Computed values

Compound  Symmetry  Case  Theory  Remark  Result
CH2C(CH2)CCH adsorbed on Ru/Si-terminated CsCl-type RuSi(110)  -  -  r2SCAN+rVV10//rev-vdW-DF2  the same calculation in rev-vdW-DF2 missed its lab check  formation energy relative to CH4(g) and H2(g) 6.59 eV
amorphous SiO2 surface with an OH density of 4.1 nm⁻²  -  reaction O-H* + Hf(MeCp)2Me(OMe) → O-Hf(MeCp)2Me* + MeOH (Hf(MeCp)2Me(OMe) = methoxo(methyl)bis(methylcyclopentadienyl)hafnium) at a full inhibitor layer of butylphosphonic acid (bound by BuPO3H2 + OH* → PC4H10O3* + H2O; 3.4 per nm²), A = 1.45 nm² per cell  HSE06-D3(BJ)//r2SCAN+rVV10  not checked against measurements; one patch of a glass that a learned potential made; the separated products may be too high; the slab has a lower form  reaction energy including product desorption, relative to the separated reactants 2.31 eV
5-atom Au cluster on TiN(111) terminated by a complete O layer at the positions of the next N layer  -  most stable 3D or vertical isomer  r2SCAN+rVV10  an idealized termination  shortest intracluster Au–Au distance 2.57 angstrom; minimum distance to surface O atoms 2.08 angstrom; cluster net charge from Bader analysis 0.58 e; Σm_Hirshfeld over the cluster atoms (spin only) 0.0 μB; energy to detach the cluster from the support with its shape held frozen (positive if bound) 2.51 eV
Be2 Hf1  P6/mmm, no. 191  r²SCAN geometry  HSE06 + Boltzmann transport with a constant mean free path  the same calculation in r2SCAN missed its lab check; the lattice has imaginary phonons at 295 K in one or more functionals  Hall carrier concentration nH at 295 K (from the magnitude of the mean RH) 3.73 ×10²² cm⁻³; Hall mobility at 295 K divided by the mean free path in nm 1.84 cm2/V·s
clean (111) surface of copper  -  C atom (in C2H5; bonded to 2 H and C, and to 3 Cu of the surface) of reacted ZnEt2 (split into C2H5Zn (on Cu) and C2H5 (on Cu)), surface coverage 0.67 nm⁻²  r2SCAN+rVV10  other products may be lower  C–H bond length 1.11 angstrom; bond length d(C-C) 1.54 angstrom; minimum C–Cu bond distance to the substrate 2.21 angstrom; length of the longest bond from carbon to surface copper 2.28 angstrom; Δz above the uppermost heavy atom of the adsorbate-free surface 1.8 angstrom
the reaction CH3NCCH* → CH2NCCH* + H* on Ru(10-11)  -  -  harmonic transition-state theory on r2SCAN+rVV10//rev-vdW-DF2  the same calculation in rev-vdW-DF2 missed its lab check on barriers  log₁₀ of the forward rate constant kf (s⁻¹) at 200 °C 6.0; log₁₀ of the forward rate constant kf (s⁻¹) at 300 °C 7.2; log₁₀ of the forward rate constant kf (s⁻¹) at 400 °C 8.0; base-10 logarithm of the per-site reverse rate constant in s⁻¹ at 300 °C and unit coverages 6.2
bare tungsten(110)  -  reaction Mo(MeCp)(CO)2(NO) → O* + C8H7MoNO2* (Mo(MeCp)(CO)2(NO) = dicarbonyl(methylcyclopentadienyl)(nitrosyl)molybdenum) at a full inhibitor layer of acetylacetone (enol) (bound by Hacac → C5H7O2* + ½ H2; 2.7 per nm²), less one molecule per cell,, A = 1.48 nm² per cell  rev-vdW-DF2//r2SCAN+rVV10  not checked against measurements; from a constrained structure, not a true saddle  energy of the transition state with respect to the separated reactants -6.02 eV
gas-phase dissociative ionization e⁻ + Ge(SiMe3)Cl3 → GeCl3⁺ + SiMe3 + 2 e⁻  -  -  PBE0-D3(BJ)//ωB97X-D3(BJ)  not checked against measurements  0 K thermochemical threshold energy 11.85 eV
AuAl2  Fm-3m  interstitial H, another low site, H next to 1 Au and 2 Al, 1.56 Å from the nearest ideal Al site  RPBE on rescaled r2SCAN geometries  not checked against measurements  E − E_ref (no ZPE, ref. = most stable site in r2SCAN, with H adjacent to 1 Au + 2 Al) 0.00 eV
Ge1 Si3  P-4m2, no. 115  interstitial Ru atom (Ru_i), chemically ordered alloy  DD-RSH-CAM  a lower state may be missing; less sure for a partly filled d or f shell; a charge may not be stable; this method missed its lab check  charge-state transition level (1+/0) referenced to the VBM 0.04 eV; charge-state transition level (1+/0) under the CBM 0.86 eV
N transfer from adsorbed HfNBr2 to the Hf/N-terminated HfN(100) surface to give HfBr2* and N*  -  -  optB88-vdW//rev-vdW-DF2  the same calculation in rev-vdW-DF2 missed its lab check; the program warned about an electronic state  activation energy from the adsorbed reactant 3.05 eV
single V atom on freestanding pristine monolayer MoS2 in the 1H phase  -  -  rev-vdW-DF2 on r2SCAN+rVV10 geometries  not checked against measurements; assumes that the spin changes freely  trans-sheet penetration energy barrier measured from the as-landed position 2.14 eV